Computed values

| Formula | Case | Functional | Remark | Transition-state energy referenced to the vapor-phase reactant [eV] |
|---|---|---|---|---|
| reaction Rh(acac)(cod)* → Rh(acac)* + cod* on Rh(111) precovered with 5.1 H per nm² | 1.57 nm² cell, acac: acetylacetonate, cod: 1,5-cyclooctadiene | r2SCAN+rVV10//rev-vdW-DF2 | the same calculation in rev-vdW-DF2 missed its lab check on clean surfaces' barriers; any barrier to entering the layer is left out; only an estimate, as no saddle converged; the slab's lower magnetic state isn't used | -1.08 |